DFT results

GW (G₀W₀@r²SCAN) run on CuGaCl4 [I-4, No. 82] finished: theoretical E_gap = 3.81 eV